Simulation summary

LiMnO2 in Fddd, Zn substituting for Li, 1 in 8 | DFT (PBEsol) (remark: doubtful) | theoretical widest band gap in the vicinity of the Fermi level: 0.486 eV
FeCo4Ni (11-20) surface in #156, slab thickness = 7.4 Å | r2SCAN meta-GGA | theoretical bandgap: 0.00 eV
Mg2YSnN in #123 | r2SCAN meta-GGA | DOS within ~0.4 eV of E_F: 0.069 states/eV per atom
Cd7S2Se3Te2 in #8, I_Te center (site 1 of 2), 1 in every 6 substituted | r2SCAN meta-GGA | theoretical widest band gap in the vicinity of the Fermi level: 0.310 eV | theoretical highest occupied to lowest unoccupied eigenvalue gap: 0.000 eV
LaPd2GaGe (100) surface in #129, slab thickness = 8.6 Å | r2SCAN+rVV10 | vacuum work function: 4.01 eV
WNiP in #189 | r2SCAN meta-GGA | formation energy: -0.35 eV/atom
In3GaAs3Sb in #25 | HSE06 hybrid DFT | theoretical highest occupied to lowest unoccupied eigenvalue gap: 0.176 eV
SnTe2 in P-3m1, neutral Te-on-Sn antisite, 27-atom cell, Te-rich | MS2 (remark: doubtful: it includes the strain energy of another functional's geometry) | formation enthalpy: 0.04 eV
Ti4InSiC2 in #187, Ge_C center, 1 in every 8 substituted | PET-MAD-S 1.6 (machine-learned potential) | substitutional energy: 3.59 eV
TiNbCAs (11-20) surface in #187, slab thickness = 8.1 Å | optB88-vdW (remark: doubtful: it includes the strain energy of another functional's geometry) | surface formation energy: 2.40 J m⁻²
Hf2ZnC in #63 | DFT (PBEsol) (remark: without LO-TO splitting) | maximum zone-center phonon frequency (no LO-TO splitting): 611 1/cm
Ba4Ga in I4/m, neutral H interstitial, 25-atom cell, Ga-rich | MACE-MPA-0 (machine-learned potential) | formation enthalpy: -0.68 eV